Q: What does DFT-r2SCAN give for ordered Mg₀.₅Zn₀.₅Ni (Fm3̄m)?
A: The absorption cross section per unit volume of a small sphere in water from 400 to 700 nm is 25 μm²/μm³ and the absorption cross section per unit volume of a small sphere in water from 700 to 1350 nm is 5.7 μm²/μm³.

Q: What does r2SCAN+U give for Sc2CrVO6 (R3)?
A: The energy above hull (E_hull) is 36 meV atom⁻¹ and the mass per unit volume is 4.48 g/cm³.

Task: estimate the DFT-r2SCAN result for Au₂BaGeIn (P4/nmm).
Answer: hyperbolic spectral bandwidth Δ(ħω) 0.00 eV and ⟨ε2^inter⟩ (800–2500 nm) 25

Q: What does DFT-r2SCAN give for RaCrN3 (P21/m)?
A: The n(Cr 3d) per atom summed over filled states is 4.5, the DOS-weighted average of E − EF over occupied Cr 3d states is -3.41 eV, the n(N 2p) per atom summed over filled states is 3.7 and the DOS-weighted average of E − EF over occupied N 2p states is -5.04 eV.

Q: What does DFT-r2SCAN give for CoNi₂ (Pnma)?
A: The plasma energy is 6.06 eV, the root-mean-square Fermi velocity is 4.84 ×10⁵ m/s, the electrical resistivity times electron MFP is 9.63 ×10⁻¹⁶ Ω m², the ωp,min is 5.90 eV, the plasma frequency along the direction where it is highest is 6.29 eV and the resistivity scaling figure of merit ρλ for the best axis is 8.42 ×10⁻¹⁶ Ω m².

Task: estimate the r2SCAN+U+rVV10 result for Br₂Cl₄Rb₂V (I4/mmm).
Answer: mn* parallel to the (001) plane 2.1 m_0 and me*[001] 6.7 m_0

Q: What does DFT-r2SCAN give for LuSn₂ (Cmcm) (remark: metallic, and in good metals electrons carry most of the heat)?
A: The B/G is 1.66, the vl is 3.62 km s⁻¹, the speed of sound (transverse waves) is 2.09 km s⁻¹, the average sound speed v_avg is 2.32 km s⁻¹, the characteristic Debye temperature Θ is 236 K and the minimum lattice contribution to the thermal conductivity is 0.51 W/mK.

Task: estimate the DFT-r2SCAN result for Ir₇La₃Rh₂ (R3̄m).
Answer: reflectivity (450 nm) 60 %, reflectivity (550 nm) 64 %, reflectivity (633 nm) 65 % and reflectivity (650 nm) 65 %